DFT results

Sb₂GeO₅ (Cmc2₁), strained +0.75% in shear between [100] and [001]; MACE-MPA-0+D3(BJ) (machine-learned potential); strain energy Es: 0.036 meV per atom; σ_shear: 0.111 GPa